First-principles data

VGa3 (I4/mmm), (100) surface, 3.7 Å film by DFT (LDA) -> magnetic moment per atom 0.59 μ_B/atom
rhombohedral NiI3 (No. 148) by HSE06+D3(BJ) (remark: doubtful: the cells may differ in a second way, such as a distortion that only some of them made, so their differences needn't come from the stated change) -> N(E) within ~0.2 eV of EF 0.540 states/eV per atom
orthorhombic ordered InP0.2As0.8(100) surface (No. 44), slab thickness = 6.4 Å by DFT-HSE06 -> average nearest-neighbor distance 2.595 angstrom, height difference between the highest and lowest nuclei in the film 4.819 angstrom, shortest interatomic contact 2.518 angstrom
tetragonal ordered Ga0.25Al0.75As0.5Sb0.5 (No. 115), point defect Zn_Ga, 1-in-4 replacement by DFT-PBEsol -> substitution energy E_sub 0.48 eV
tetragonal NbRh2Al3(110) surface (No. 123), slab thickness = 10.4 Å by HSEsol+SOC -> work function φ 4.54 eV
Ba2SrZn (P4/mmm) by DFT-PBEsol -> N(E) within ~0.4 eV of EF 1.120 states/eV per atom
orthorhombic AgCuIn4 (No. 66), point defect In_Ag^{0}, periodic cell with 36 atoms by DFT-PBEsol -> N(E) within ~0.4 eV of EF 0.363 states/eV per atom
tetragonal YScN2(001) surface (No. 141), slab thickness = 7.0 Å by MS2 -> E_vac − E_CBM 2.71 eV
orthorhombic FePd3Cu(001) surface (No. 63), slab thickness = 5.8 Å by DFT-r2SCAN -> N(E) within ~0.2 eV of EF 0.568 states/eV per atom, spin polarization ratio near the Fermi energy -56.37 %, maximum site-projected spin moment 3.475 Bohr magnetons
Mg3Au2Ag2 (R-3m), (0001) surface, 20.1 Å film by DFT-r2SCAN -> average nearest-neighbor distance 2.752 angstrom, height difference between the highest and lowest nuclei in the film 18.76 angstrom, shortest interatomic contact 2.691 angstrom
CoSb2O3Br2 (P-1), sheet, 1 layer by HISS (remark: not the ground state) -> magnetic moment per atom 0.38 μ_B/atom
Li2TeI6, point defect V_Li^{0} in a sheet, periodic cell with 63 atoms by DFT-r2SCAN -> work function φ 6.61 eV
cinnabar mercury(II) telluride, point defect Co_Hg, 8.33% Co substitution by MS0 -> cell spin magnetic moment 2.997 Bohr magnetons, maximum site-projected spin moment 2.239 Bohr magnetons
tetragonal WPtAu(101) surface (No. 129), slab thickness = 8.1 Å by r2SCAN+rVV10 -> N(E) within ~0.2 eV of EF 0.603 states/eV per atom
GaAl4P2As3 (Imm2) by DFT-HSE06 -> mean atomic volume 21.8 Å³ per atom
trigonal ordered Hf0.5Zr0.5Sb0.5As0.5 (No. 164), point defect Hf_Sb^{0}, periodic cell with 32 atoms by DFT-PBEsol -> N(E) within ~0.4 eV of EF 0.487 states/eV per atom
tetragonal BeZnGe2As4 (No. 82) by PET-MAD-S 1.6+D3(BJ) (machine-learned potential) -> mean atomic volume 20.9 Å³ per atom
orthorhombic BaSr2Pd2(100) surface (No. 36), slab thickness = 4.5 Å by SevenNet-0 (machine-learned potential) -> surface formation energy 0.28 J m-2
monoclinic Ta5Mo3 (No. 12), point defect Zr_Ta (site 3 of 3), 1-in-15 replacement by DFT-HSE06 -> N(E) within ~0.4 eV of EF 0.669 states/eV per atom
ordered PtS0.5Se1.5, point defect As_Se (site 2 of 2) in a sheet, 1-in-12 replacement by DFT-HSE06 (remark: doubtful) -> work function φ 5.71 eV
rhombohedral BaPdNiGa (No. 160) by DFT-PBEsol -> N(E) within ~0.2 eV of EF 0.501 states/eV per atom, avg. Fermi velocity vF 4.420 10⁵ m/s, Hill shear modulus 23.08 GPa, isotropic Young's modulus in the Voigt–Reuss–Hill (VRH) scheme 61.47 GPa, c11 119.6 GPa, c12 54.31 GPa
tetragonal YZn2Ga2(100) surface (No. 139), slab thickness = 8.1 Å by DFT-r2SCAN (remark: doubtful: the cells may differ in a second way, such as a distortion that only some of them made, so their differences needn't come from the stated change) -> surface formation energy 1.10 J m-2
Hf4Ti4C5 (R3m), Mo substituting for Ti (3-fold site), 25% Mo by PBEsol+DMFT -> largest long-lived d-shell local moment in the paramagnetic state 0.091 Bohr magnetons, largest instantaneous d-electron local moment 1.771 Bohr magnetons
tetragonal VNi2Al3 (No. 123), point defect Vac_Al^{0} (14-fold site), periodic cell with 24 atoms by DFT-r2SCAN -> N(E) within ~0.4 eV of EF 0.546 states/eV per atom